With r2SCAN with HSE06 band edges, we obtain for Si on Ga's site in ZnInGaO4 in R3m (remark: further charges may be stable) a donor level (+/0) above Ev of 2.98 eV.
Calculations on interstitial C in amorphous Si3N4 (mean over sites) with HSE06 (remark: this method failed its lab check in oxides; a learned potential made the glass) yield a transition level (+/2-) above Ev of 2.16 eV and a transition level (+/2-) below Ec of 2.05 eV.
Calculations on C-site N in 3C-carborundum with HSE06 (remark: further charges may be stable) yield a donor level (+/0) above Ev of 2.19 eV. In experiments on SiC (3C, F-43m), the defect level below the conduction band is 53.6 meV, or 0.0536 eV (for N, donor, C site, low temperature, two-electron satellite photoluminescence).
Calculations on a Sb antisite on the In site in AlIn₂Sb₃ in I4̄m2, no. 119 with HSE06 yield a double donor level (2+/+) above Ev of 0.26 eV, a double donor level (2+/+) below Ec of 0.68 eV, a donor level (+/0) above Ev of 0.61 eV and a donor level (+/0) below Ec of 0.33 eV.
With r2SCAN with HSE06 band edges, we obtain for Zr-site Mn in TiZrCa₂Si₂O₁₀ in P1̄, no. 2 (remark: further charges may be stable) a double donor level (2+/+) above Ev of 0.63 eV, a donor level (+/0) above Ev of 1.27 eV and a donor level (+/0) below Ec of 3.74 eV.
With r2SCAN+rVV10 with HSE06 band edges, we obtain for Sc-site Mn in ScSr₃P₃ in P2₁/c, no. 14 (remark: further charges may be stable) a donor level (+/0) above Ev of 0.68 eV, a donor level (+/0) below Ec of 1.67 eV, an acceptor level (0/-) above Ev of 1.06 eV and an acceptor level (0/-) below Ec of 1.29 eV.
With HSE06, we obtain for Sc vacancy in Sc4C3 in I-43d a transition level (3+/3-) above Ev of 0.29 eV and a transition level (3+/3-) below Ec of 0.72 eV.
With r2SCAN with HSE06 band edges, we obtain for interstitial O in Ga₂GeO₅ in Cmcm, no. 63 a triple donor level (3+/2+) above Ev of 0.91 eV.
Calculations on As on C's site next to As on C's site in C in Fd-3m with HSE06 yield a double donor level (2+/+) above Ev of 3.50 eV and a double donor level (2+/+) below Ec of 1.80 eV.
With r2SCAN with HSE06 band edges, we obtain for Ga-site W in gallium(III) nitride (remark: further charges may be stable) a double donor level (2+/+) above Ev of 1.98 eV and a double donor level (2+/+) below Ec of 1.22 eV.
Calculations on an O vacancy defect in Cd₇MgO₈ in P3m1, no. 156 (Wyckoff site 1b, x = 1/3, y = 2/3, z = 0.89) with r2SCAN with HSE06 band edges (remark: further charges may be stable) yield a transition level (2+/0) above Ev of 1.17 eV and a transition level (2+/0) below Ec of 0.29 eV.
With HSE06, we obtain for P-site O in AsP₅ in Cm, no. 8 (Wyckoff position 2a (0.26, 0, 0.14)) (remark: further charges may be stable) an acceptor level (0/-) above Ev of 0.12 eV and an acceptor level (0/-) below Ec of 0.65 eV.
Calculations on As vacancy in BiAsSe3 in R3m with HSE06 (remark: further charges may be stable) yield a transition level (3+/+) above Ev of 0.19 eV, a transition level (3+/+) below Ec of 0.58 eV, a transition level (+/3-) above Ev of 0.43 eV and a transition level (+/3-) below Ec of 0.34 eV.
Calculations on Zr-site Nb in ZrInCuSe₃ in Cmcm, no. 63 with r2SCAN with HSE06 band edges yield an acceptor level (0/-) above Ev of 0.57 eV and an acceptor level (0/-) below Ec of 0.22 eV.
With HSE06, we obtain for a H interstitial in half-Heusler BiCoZr a transition level (+/-) above Ev of 1.09 eV and a transition level (+/-) below Ec of 0.22 eV.
Calculations on a Cu interstitial in hafnium dioxide in Pca2₁, no. 29 with r2SCAN with HSE06 band edges (remark: further charges may be stable) yield a triple donor level (3+/2+) above Ev of 0.75 eV.